Calculations on Zn at the [11̄00](112̄3) STGB in hcp Ru (tilt axis [11̄00], boundary plane (112̄3)) (Ru-site substitution, d = 1.2 Å from the GB plane, GB area per solute 0.83 nm²) with r²SCAN (remark: this method missed its lab check) yield a segregation energy from a substitutional site in bulk Ru (negative if bound) of -0.64 eV.